Calculated properties

We ran r²SCAN on MgHfSi₂Te₆ in No. 146 and found that its density is 5.29 g/cm³, its energy above competing phases is 8 meV/atom and its cohesive energy is 3.67 eV/atom.
We ran RPBE on the (001) facet of Ti₂₉N₃₅ in No. 2 (slab: large) and found that its adsorption energy of H by RPBE is -0.64 eV, its adsorption energy of Cl by RPBE is -0.73 eV and its adsorption energy of H less that of Cl by RPBE is 0.09 eV.